Computed values

## Tl2HgGeTe4 in I-42m
r²SCAN+rVV10 shifted to the HSE06 gap results
refractive index at 589 nm (across c): 3.71
refractive index at 589 nm (along c): 4.57

## tetragonal Sr<sub>2</sub>MgO<sub>2</sub>Cl<sub>2</sub> in I4/mmm
r²SCAN shifted to the HSE06 gap results
refractive index at 589 nm (across c): 1.79
refractive index at 589 nm (along c): 1.84

## triclinic C<sub>13</sub>H<sub>18</sub>N<sub>4</sub>S in P-1
r²SCAN+rVV10 shifted to the HSE06 gap results
refractive index at 589 nm (at 36° from a): 1.68
refractive index at 589 nm (at 26° from c): 1.76
refractive index at 589 nm (at 29° from b): 1.88

## orthorhombic Cs<sub>4</sub>P<sub>3</sub> in Cmcm
r²SCAN+rVV10 shifted to the HSE06 gap results
refractive index at 589 nm (along a): 2.15
refractive index at 589 nm (along b): 2.49
refractive index at 589 nm (along c): 3.00